Simulation summary

compound & space group & method & result \\
\hline
NbCs$_2$I$_4$Cl$_2$ & #139 & r²SCAN+rVV10 & electron effective mass in the ab plane 2.8 mₑ; electron m* (∥ c) 2.0 mₑ \\
HgAg$_2$GeS$_4$ & #7 & r2SCAN meta-GGA & electron mass 5° off the a-axis 0.14 mₑ; electron mass transverse to that direction 0.15 mₑ \\
Nb$_2$HgO$_6$ & #12 & r2SCAN meta-GGA & electron effective mass along an axis tilted 14 degrees from [10$\bar{1}$] 0.51 mₑ; electron effective mass m$_e$* along the b direction 1.6 mₑ; electron effective mass along an axis tilted 10 degrees from [101] 1.9 mₑ \\
InFeNa$_2$O$_4$ & #10 & r²SCAN+U & electron effective mass m$_e$* along the b direction 0.83 mₑ \\
apatite-type Sr$_5$P$_3$O$_{12}$Br & - & r2SCAN meta-GGA & electron effective mass in the ab plane 0.49 mₑ; electron m* (∥ c) 0.41 mₑ \\
ordered PbBr$_{1.5}$Cl$_{0.5}$ & #12 & r²SCAN+rVV10 & electron effective mass along an axis tilted 11 degrees from [10$\bar{1}$] 0.60 mₑ; electron effective mass m$_e$* along the b direction 0.62 mₑ; electron effective mass along an axis tilted 13 degrees from [101] 1.6 mₑ \\
PdN$_2$F$_2$ & #12 & r²SCAN+rVV10 & electron effective mass m$_e$* along the b direction 5.9 mₑ; m$_e$*[100] 15 mₑ \\
Cl1 Co1 Mo1 O4 & P4/nmm & r²SCAN+U+rVV10 & electron effective mass in the ab plane 5.8 mₑ; electron m* (∥ c) 9.9 mₑ \\
pharmacolite (CaHAsO$_4$·2H$_2$O) & - & r²SCAN+rVV10 & electron mass 8° off the a-axis 0.52 mₑ; electron effective mass m$_e$* at 8° from the (001) normal 0.53 mₑ; electron effective mass m$_e$* along the b direction 0.55 mₑ \\
C$_4$N$_4$Te & #19 & r²SCAN+rVV10 & m$_e$*[100] 0.97 mₑ; electron effective mass m$_e$* along the b direction 2.1 mₑ; electron m* (∥ c) 29 mₑ \\
Li$_4$AmB$_2$O$_6$ & #136 & r2SCAN meta-GGA & electron m* (∥ c) 0.20 mₑ \\
UH4C8O6 & P-1 & r²SCAN+rVV10 & electron effective mass along an axis tilted 5 degrees from [01$\bar{1}$] 48 mₑ \\
K1 Nb1 Nd2 O6 & C2/m & r2SCAN meta-GGA & electron effective mass m$_e$* along the b direction 1.1 mₑ; electron effective mass along an axis tilted 3 degrees from [10$\bar{1}$] 1.6 mₑ; electron effective mass along an axis tilted 24 degrees from [101] 5.2 mₑ \\
PtRbH$_2$Cl$_8$ & #2 & r²SCAN+rVV10 & electron mass 6° off the a-axis 1.5 mₑ; electron effective mass at 14° from the normal to the ac plane 16 mₑ \\
sodium metathioborate & #167 & r2SCAN meta-GGA & electron effective mass in the ab plane 2.1 mₑ; electron m* (∥ c) 3.9 mₑ \\
PaScGeO$_6$ & #163 & r2SCAN meta-GGA & electron effective mass in the ab plane 40 mₑ; electron m* (∥ c) 23 mₑ \\
C$_{24}$H$_{24}$N$_2$O$_2$ & #2 & r²SCAN+rVV10 & electron mass 5° off the a-axis 1.1 mₑ; m$_e$* at 4° from b 5.3 mₑ \\
TlErCdCl6 & P-31c & r²SCAN+rVV10 & electron effective mass in the ab plane 0.60 mₑ; electron m* (∥ c) 1.5 mₑ \\
Sc$_2$Tl$_2$TeS$_6$ & #12 & r²SCAN+rVV10 & electron effective mass m$_e$* along the b direction 0.23 mₑ; electron effective mass along an axis tilted 3 degrees from [101] 0.31 mₑ; electron effective mass along an axis tilted 13 degrees from [10$\bar{1}$] 1.2 mₑ \\
C$_9$H$_{13}$N$_3$O & #2 & r²SCAN+rVV10 & electron mass 8° off the a-axis 1.5 mₑ; electron effective mass at 8° from the normal to the ac plane 2.1 mₑ \\
Fe$_5$O$_2$F$_8$ & #14 & r²SCAN+U & electron effective mass m$_e$* along the b direction 19 mₑ \\
octalithium plumbate & #148 & r2SCAN meta-GGA & electron effective mass in the ab plane 0.83 mₑ; electron m* (∥ c) 0.69 mₑ \\
Rb3Ca2UTe6 & C2/m & r²SCAN+rVV10 & m$_e$*[100] 1.8 mₑ; electron effective mass m$_e$* along the b direction 8.7 mₑ; electron effective mass perpendicular to the ab plane 30 mₑ \\
Ru$_3$TiBa$_4$O$_{12}$ & #166 & r2SCAN meta-GGA & electron effective mass in the ab plane 5.9 mₑ; electron m* (∥ c) 8.8 mₑ \\